Crystal & Case & Functional & Remark & Centre-to-ligand Sb–C distance [angstrom] & Sb–O distance [angstrom] & C–Sb–C interatomic angle [degrees] & Smallest C–Sb–O bond angle [degrees] & Largest C–Sb–O bond angle [degrees] \\
\hline
gaseous SbMe2(OSiMe3)⁻ & doublet, anion of: dimethyl(trimethylsiloxo)antimony & ωB97X-D3(BJ) & the ion is at best metastable & 2.152 & 2.486 & 95 & 80 & 82 \\